4H-SiC in #186, silicon-site calcium, 4H polytype, charge 0, spin 1, on the quasi-cubic site of Si, about Cs symmetry, nucleus: Si with 4 C at 1.87 to 1.89 Å, 4.49 Å from the atom with the most spin, mean of 2 alike
functional: HSE
atomic spin population (Voronoi partitioning): 0.009 electrons
Ns↑ − Ns↓ in the atom's PAW sphere: 0.001 electrons
integrated p spin density inside the atomic PAW sphere: 0.005 electrons
d contribution to the site's PAW-sphere spin magnetisation: 0.001 electrons